Simulation summary

TiN(111) capped with a complete NH layer in place of the next N layer, reaction N-H* + MoCl5 → N-MoCl4* + HCl, 0.93 nm² cell, gas at 10 Pa
functional: transition-state theory on r2SCAN+rVV10
remark: this method missed its lab check on sticking probabilities; a lower path may exist
log10 of the reverse rate constant in s⁻¹ (250 °C): 10.9
log10 of the reaction probability per collision (250 °C): 0.0

bare Ru(0001), reaction Ru(cymene)(chd) → C16H21Ru* + H* (by C-H scission; Ru(cymene)(chd) = (1,3-cyclohexadiene)(p-cymene)ruthenium) at a full inhibitor layer of acetylacetone (enol) (bound by Hacac → C5H7O2* + ½ H2; 2.5 per nm²), less one molecule per cell,, 1.57 nm² cell, gas at 10 Pa
functional: transition-state theory on r2SCAN+rVV10
remark: not checked against measurements; a spectator ligand has slipped on or left its metal; other bonds change too; the top may be a constrained point on the way into the layer; with estimated vibrations
log10 of the reverse rate constant in s⁻¹ (250 °C): 7.1

non-crystalline HfO$_2$ with 6.7 surface OH groups per square nanometer, reaction Hf(NMe2)4 → HfC8H24N4(H)* (in which the surface's O-H bond parts, with what it took from the surface in brackets; Hf(NMe2)4 = tetrakis(dimethylamido)hafnium) at a full inhibitor layer of ethanethiol (bound by EtSH + OH* → C2H5S* + H2O; 3.3 per nm²), 1.19 nm² cell, gas at 10 Pa
functional: transition-state theory on ωB97M-V//r2SCAN+rVV10
remark: not checked against measurements; an unconfirmed saddle; one patch of a glass that a learned potential made; with estimated vibrations
log10 of the reverse rate constant in s⁻¹ (250 °C): 8.0
log10 of the forward rate per site in s⁻¹, ignoring the reverse reaction (250 °C): 1.1

pristine Si–Co–Si trilayer-terminated CoSi$_2$(111), reaction HfCl4 → HfCl3* + Cl*, 1.10 nm² cell, gas at 10 Pa
functional: transition-state theory on optB88-vdW//r2SCAN+rVV10
remark: r2SCAN+rVV10 missed its lab check on sticking probabilities; a higher saddle may lie on the way; an unconfirmed saddle; with estimated vibrations
log10 of the reverse rate constant in s⁻¹ (250 °C): 11.2
log10 of the forward rate per site in s⁻¹, ignoring the reverse reaction (250 °C): 4.1

amorphous TiO2 with 4.1 OH per nm², carrying the product of O-H* + MoF6 → O-MoF5* + HF (with that O pulled off the surface in the product's settled form), reaction MoOF5* + H2 → MoHOF4* + HF, 1.46 nm² cell, gas at 10 Pa
functional: transition-state theory on HSE06-D3(BJ)//r2SCAN+rVV10
remark: not checked against measurements; one patch of a glass that a learned potential made; the precursor's own reaction is doubtful; the reference surface relaxed to a lower form; the surface rearranged as it relaxed
log10 of the reverse rate constant in s⁻¹ (250 °C): 7.8
log10 of the reaction probability per collision (250 °C): -17.8

non-crystalline SiO$_2$ with 4.1 surface OH groups per square nanometer, reaction O-H* + MoCp2H2 → O-MoH(C5H5)2* + H2 (MoCp2H2 = bis(cyclopentadienyl)dihydridomolybdenum), 1.45 nm² cell, gas at 10 Pa
functional: transition-state theory on optB88-vdW//r2SCAN+rVV10
remark: r2SCAN+rVV10 missed its lab check on sticking probabilities; a higher saddle may lie on the way; one patch of a glass that a learned potential made; the reference surface relaxed to a lower form; the slab has a lower form; the surface rearranged as it relaxed
log10 of the reverse rate constant in s⁻¹ (250 °C): -0.2
log10 of the reaction probability per collision (250 °C): -3.2

amorphous Al2O3 with 7.2 OH per nm², reaction [C2H5O]* + Mo(NtBu)2(NMe2)2 → NMe2* + [C2H5O]Mo(NtBu)2(NMe2) (Mo(NtBu)2(NMe2)2 = bis(tert-butylimido)bis(dimethylamido)molybdenum) at a full inhibitor layer of ethanol (bound by EtOH + OH* → C2H5O* + H2O; 5.4 per nm²), less one molecule per cell,, 1.11 nm² cell, gas at 10 Pa
functional: transition-state theory on optB88-vdW//r2SCAN+rVV10
remark: not checked against measurements; from a constrained structure, not a true saddle; in the adsorbed product the ligand only bridges to the surface; one patch of a glass that a learned potential made; the constraint may raise the top; the slab has a lower form; with estimated vibrations
log10 of the reverse rate constant in s⁻¹ (250 °C): 8.1

amorphous Si$_3$N$_4$ with surface densities of 4.3 NH$_2$ and 4.3 NH per nm², reaction N-H* + MoCl5 → N-MoCl4* + HCl, 1.16 nm² cell, gas at 10 Pa
functional: transition-state theory on HSE06-D3(BJ)//r2SCAN+rVV10
remark: r2SCAN+rVV10 missed its lab check on sticking probabilities; its edge-sharing tetrahedra may be unusually reactive; one patch of a glass that a learned potential made; the adsorbed by-product has given its proton to another atom; the slab has a lower form
log10 of the reverse rate constant in s⁻¹ (250 °C): 11.0